{"formula": "rhombohedral HfCrNO", "sg": "No. 160", "xc": "DFT (PBE)", "magnetization M [μB per atom]": 0.25}
{"formula": "Mn3Co9Si", "sg": "P63/mmc", "xc": "DFT (PBE)", "magnetization M [μB per atom]": 1.53}
{"formula": "orthorhombic CuVSeTe", "sg": "No. 25", "xc": "DFT-LDA", "magnetization M [μB per atom]": 0.00}
{"formula": "hexagonal Co₂RhNiP₂", "sg": "No. 189", "xc": "r2SCAN meta-GGA", "magnetization M [μB per atom]": 0.26}
{"formula": "monoclinic Zn₂Cr₂MnO₈", "sg": "No. 14", "xc": "PBE+U", "magnetization M [μB per atom]": 0.54}
{"formula": "MnCoAs", "sg": "Pmm2", "xc": "DFT (PBE)", "magnetization M [μB per atom]": 0.99}
{"formula": "cubic RbCu₂FeF₆", "sg": "No. 225", "xc": "r2SCAN meta-GGA", "magnetization M [μB per atom]": 0.50}
{"formula": "tetragonal Ba₂TiRuO₆", "sg": "No. 123", "case": "ε_biax = +1.5% in the (100) plane", "xc": "DFT (PBE)", "remark": "doubtful", "magnetization M [μB per atom]": 0.06}